Simulation summary

GaN (wurtzite), Ca content 16.7% and Si content 16.7% of cation sites ((0001) film at -2% biaxial strain, one quasi-random Ga32Ca8Si8N48 cell, uniform polarization reversal through the layered hexagonal structure) was studied in HSE06 on r2SCAN+rVV10 geometries (remark: not checked against measurements), where its ferroelectric switching barrier equals 529.9 meV per formula unit.